r²SCAN+rVV10 with HSE06 band edges run on Zn₂P₂S₆ (C2/m) finished: p-type doping limit above the VBM = 0.37 eV, n-type Fermi-level limit below the conduction band edge = 1.63 eV
r²SCAN with HSE06 band edges run on brannerite-type CdV2O6 (C2/m) finished: p-type doping limit above the VBM = 1.62 eV, n-type Fermi-level limit below the conduction band edge = 0.35 eV
r²SCAN with HSE06 band edges run on LaSi2P6 (Cmc21) finished: p-type doping limit above the VBM = -0.10 eV, n-type Fermi-level limit below the conduction band edge = 0.00 eV
r²SCAN with HSE06 band edges run on BiRhSe (P213) finished: p-type doping limit above the VBM = -0.43 eV, n-type Fermi-level limit below the conduction band edge = -0.61 eV
r²SCAN with HSE06 band edges run on TlCd(NO₂)₃ (R3) finished: p-type doping limit above the VBM = 0.97 eV, n-type Fermi-level limit below the conduction band edge = 1.66 eV
r²SCAN+rVV10 with HSE06 band edges run on Bi6WO12 (R-3) finished: p-type doping limit above the VBM = 0.84 eV, n-type Fermi-level limit below the conduction band edge = 1.10 eV
r²SCAN with HSE06 band edges run on La₃AgO₆ (P2/m) (remark: only lower bounds) finished: p-type doping limit above the VBM = 0.95 eV
r²SCAN+rVV10 with HSE06 band edges run on Ba5Sb4 (Cmce) (remark: only lower bounds) finished: p-type doping limit above the VBM = -0.65 eV, n-type Fermi-level limit below the conduction band edge = -0.22 eV
r²SCAN with HSE06 band edges run on Al₄SnO₇ (Pmn2₁) finished: p-type doping limit above the VBM = 1.12 eV
r²SCAN with HSE06 band edges run on Bi3In5S12 (C2/m) finished: p-type doping limit above the VBM = 0.97 eV, n-type Fermi-level limit below the conduction band edge = 0.37 eV
r²SCAN with HSE06 band edges run on Lu(SeO₃)F (P2₁/m) finished: p-type doping limit above the VBM = 0.71 eV, n-type Fermi-level limit below the conduction band edge = 2.25 eV
r²SCAN with HSE06 band edges run on Sr₃CaHf₄O₁₂ (Pm) finished: p-type doping limit above the VBM = 1.11 eV, n-type Fermi-level limit below the conduction band edge = 0.31 eV